DFT results

[DFT-r2SCAN] YPdPt4Al2 in I4/mmm: electrons per atom (filled shells, Al 3p) = 2.2, band centre from the Fermi level (filled shells, Al 3p) = -5.19 eV
[r2SCAN+rVV10 shifted to the HSE06 gap] monoclinic BaBi2O4 in C2/m: refractive index at 589 nm (at 27° from a) = 2.20, refractive index at 589 nm (at 29° from c) = 2.23, refractive index at 589 nm (along b) = 2.32